Computed values

Within HSE06 on r2SCAN geometries, an O atom (bonded to 3 In at 2.06 to 2.17 Å) in amorphous InGaZnO4 quenched at 270 K/ps (pristine structure from quench run 5) (remark: such values missed their lab check; a learned potential made the glass) is found to have a ¹⁷O quadrupolar coupling constant C_Q of 6.46 MHz.